A Ga atom (bonded to 4 O; 3.24 Å from the defect) at an O vacancy (charge 0; the missing O was bonded to 2 In and 1 Zn; nearest metals Zn at 1.7 Å, In at 1.8 Å, In at 2.3 Å, Ga at 3.2 Å and Ga at 3.2 Å) in amorphous InGaZnO4 cooled from the melt at 270 K/ps was studied in r2SCAN (remark: such values missed their lab check; a learned potential made the glass), where its ⁷¹Ga quadrupole coupling constant (C_Q) equals 21.7 MHz and its electric-field-gradient (EFG) asymmetry η equals 0.82.